Q: What does optB88-vdW give for Cu$_{2}$Tl$_{2}$STe$_{3}$ (C2)?
A: The V/N is 31 A^3/atom.

Task: estimate the v2-sregTM result for Li$_{2}$B$_{2}$STe$_{2}$Se (C2).
Answer: m$_{h}$* (harmonic average over directions) 0.364 m₀

Q: What does AM05 give for L12 CrNi3 (Pm-3m)?
A: The computed E$_{g}$ is 0.0 eV.

Q: What does HSE06 give for CuCdAlS$_{3}$ (Cm) (ε$_{biax}$ = +1% in the (001) plane)?
A: The unit cell dimension a is 13.00 angstrom, the b-axis length is 3.889 angstrom, the c-axis lattice parameter is 5.501 angstrom, the crystal density is 3.955 g/cm3, the average nearest-neighbor distance is 2.309 angstrom and the minimum first-shell distance around Cd is 2.513 angstrom.

Q: What does SevenNet-0 (machine-learned potential) give for HfCrSi2C4 (P3m1) (remark: doubtful: the cell is unstable against strain in DFT)?
A: The incompressibility is 200 GPa.

Q: What does r2SCAN give for Cs$_{4}$AuHCl$_{2}$ (P2/m) (uniaxial strain ε = +0.5% along [010]) (remark: without LO-TO splitting)?
A: The maximum zone-center phonon frequency (no LO-TO splitting) is 417 cm^-1.

Q: What does PBEsol give for In$_{2}$GaAlAs$_{4}$ (R3m) (remark: without LO-TO splitting)?
A: The maximum zone-center phonon frequency (no LO-TO splitting) is 355 cm^-1.

Q: What does EAM (force field) give for PtAg$_{3}$ (Pm$\bar{3}$m) (ε$_{biax}$ = +2% in the (111) plane)?
A: The lowest zone-center optical phonon frequency (negative if imaginary) is 90.78 cm^-1.